GeSi5 [P-3m1], +1% uniaxial strain along [0001]
functional: GLLB-SC
hole eff. mass (directional harmonic avg.): 0.206 m0

Cd2HgZnS4 [Cm]
functional: DFT (r2SCAN)
hole eff. mass (directional harmonic avg.): 0.385 m0
E − E(Pm order, 62% unlike pairs): -5.602 meV atom⁻¹

RbLi2BrCl2 [Immm], -0.8% uniaxial strain along [010]
functional: DFT (PBEsol)
remark: doubtful
hole eff. mass (directional harmonic avg.): 1.099 m0

trigonal zinc telluride [P-3m1]
functional: TASK
hole eff. mass (directional harmonic avg.): 0.369 m0
experiment: ZnTe (phase not stated): hole mass 0.6 m_e (directional geometric average mass)

triclinic Sr10N4SeS3 [P1], (010)-plane biaxial strain: -3%, cell clamped out of plane
functional: rev-vdW-DF2
hole eff. mass (directional harmonic avg.): 1.820 m0

MgMn2Hg2Te5 [Cm]
functional: WC
hole eff. mass (directional harmonic avg.): 0.141 m0
maximum local spin moment: 4.505 μB

rhombohedral MgCd2Hg2S5 [R3m]
functional: DFT (r2SCAN)
hole eff. mass (directional harmonic avg.): 0.289 m0

Lu2CN2O2 [P-3m1]
functional: DFT (PBEsol)
hole eff. mass (directional harmonic avg.): 2.067 m0

cubic Be3HgS4 [P-43m]
functional: DFT (PBEsol)
hole eff. mass (directional harmonic avg.): 0.542 m0
GH: 39.90 GPa
polycrystalline Young's modulus (Hill): 103.7 GPa
stiffness matrix element C11: 125.8 GPa
stiffness matrix element C12: 65.95 GPa

orthorhombic Ag2CuF4 [Cmce], -0.5% isotropic strain within the (001) plane
functional: DFT (r2SCAN)
hole eff. mass (directional harmonic avg.): 1.734 m0
maximum local spin moment: 0.714 μB
strain energy Es: 0.168 meV atom⁻¹
avg. in-plane stress (+ = tension): -0.329 GPa

monoclinic ordered RbTe0.75Se0.25 [Pm]
functional: DFT (r2SCAN)
hole eff. mass (directional harmonic avg.): 0.679 m0
median optical transition energy E_med: 5.082 eV

rhombohedral Pb3CdS3Se [R3m]
functional: DFT (r2SCAN)
hole eff. mass (directional harmonic avg.): 0.328 m0

triclinic C8H7BrO2 [P-1], -1% isotropic strain within the (001) plane
functional: r2SCAN+D3(BJ)
remark: doubtful
hole eff. mass (directional harmonic avg.): 3.060 m0

C3H20N4Se10 [Fmm2], on the lattice of C3H20N4S10
functional: DFT (LDA)
remark: doubtful
hole eff. mass (directional harmonic avg.): 2.891 m0

tetragonal strontium metatantalate [P4/mmm], +2% isotropic strain within the (001) plane
functional: DFT (PBEsol)
remark: doubtful
hole eff. mass (directional harmonic avg.): 1.484 m0

Si2CN4 [Aea2], -3% biaxial strain in the (010) plane
functional: DFT (PBEsol)
remark: doubtful
hole eff. mass (directional harmonic avg.): 2.063 m0